Simulation summary

## α-cristobalite SiO₂(101) slab bearing 4.9 single silanols (≡Si-OH) per square nanometer of surface, band of the symmetric Ge-O stretch of OH bonded to Ge (one mode per cell) at the reacting site before the step Ge-O-H* + Hf(NMe2)4 → Ge-O-Hf(NMe2)3* + HNMe2 (earlier: GeCl4 binds at O-H and loses Cl as HCl, then H2O replaces the grafted group's Cl with OH, releasing HCl (three times)), lateral cell size 1.6 nm²
r2SCAN+rVV10 results
bond length averaged over the stretching bonds: 1.766 Å
Cartesian spring constant between the bonded atoms along the internuclear axis: 21.7 eV/Å²